Calculated properties

[PBEsol] GaPd2AlSr in I-4m2: lowest Γ-point phonon frequency excluding acoustic modes (imaginary reported as negative) = 98.68 cm⁻¹, basal-plane resistivity due to electron-phonon scattering at 300 K = 9.874 μΩ cm, phonon contribution to the c-axis resistivity at 300 K = 28.87 μΩ cm, electron-phonon interaction constant lambda = 0.405, electron MFP at 300 K = 9.011 nm